{"compound": "MgAg2SnSe4", "space_group": "I-42m", "method": "HSE06", "V/N [Å³ per atom]": 27.6}
{"compound": "Ti4WNi3", "space_group": "P4/mmm", "method": "HSE06", "V/N [Å³ per atom]": 14.0}